Calculated properties

Formula & Space group & Theory & Formation energy per atom [eV/atom] \\
\hline
Y$_{3}$MnO & P4/mbm & GGA-PBEsol & -1.09 \\